Crystal  Space group  System  Functional  Remark  net magnetic moment μ [Bohr magnetons per atom]
CuPt3Co2  #123  (101) surface plane, 7.8-Å-thick slab  AM05  -  0.81
PdCrV2  #40  -  LDA  -  0.00
PbFeO3  #148  sheet, 2L  LDA  -  0.40
Ir6MnTi5  #10  -  PBEsol  not the ground state  0.28
Li2EuGeS4  I-42m  (100) surface, 16.2 Å film  r2SCAN  -  0.88
CoIr4  -  (0001) film, slab thickness ca. 11 Å, Miller indices {111} referred to the underlying cubic lattice  r2SCAN  -  0.40
AlIrMnNb  #216  (110) surface plane, 8.6-Å-thick slab  r2SCAN  -  0.91
Sn2In2RuMn  #90  -  PBEsol  -  0.50
NbV3Te8  R-3m  -  HSE06+D3(BJ)  -  0.38
Al2Fe8Si  #12  (001) surface plane, 10.6-Å-thick slab  r2SCAN  -  1.68
Ga3VTi4  #140  (100) surface plane, 10.0-Å-thick slab  PBEsol  -  0.14
MnO2  -  (001) film, ~10 Å thick, outermost O replaced by S  HSE06  -  1.00
InAgTi  #12  (100) surface plane, 21.4-Å-thick slab  HSE06  -  0.46
FeRbCs2F6  #225  -  EV93  -  0.50
Ni5In  Cmmm  -  AM05  -  0.15
Cu2PtCo  #99  (110) surface plane, 5.6-Å-thick slab  HSE06  -  0.60
AgAuMn  #107  (100) surface plane, 5.0-Å-thick slab  r2SCAN  -  1.55
Cu2Ag3Co  #12  (100) surface plane, 16.4-Å-thick slab  r2SCAN  -  0.31
cotunnite-type MnF2  #62  (001) surface plane, 6.9-Å-thick slab  HSEsol  not the ground state  1.67
V3SrO8  #12  (100) surface plane, 12.9-Å-thick slab  r2SCAN  -  0.08
VZrSe4  #10  sheet, 1-layer slab  rVV10+SOC  -  0.19
Ag2Cr2SbS6  #12  (010) surface plane, 16.1-Å-thick slab  LDA  -  0.45
Cr5Ir  P4/mmm  -  SOGGA  -  0.10
V3CaO8  #12  (110) surface plane, 9.3-Å-thick slab  PBEsol  -  0.08
Co2DySi2  #139  (100) surface plane, 3.8-Å-thick slab  r2SCAN  doubtful: the cell isn't fully relaxed  1.43
Al3Co4Fe  #123  (110) surface plane, 10.0-Å-thick slab  r2SCAN  -  0.81
alpha-Sr2VO4  I4/mmm  (100) surface, 7.6 Å film  HSE12s  -  0.14
CoCrV2  #123  (110) surface plane, 6.1-Å-thick slab  N12  -  0.13
ReBa3O6  #87  -  PBEsol  -  0.05
CoMn3  #139  (100) surface plane, 3.5-Å-thick slab  HSE12  -  3.61
NiPtFe4  #47  -  PBEsol  doubtful  1.94
Fe5Co6Si  Immm  (001) surface, 5.9 Å film  HSE06  -  2.17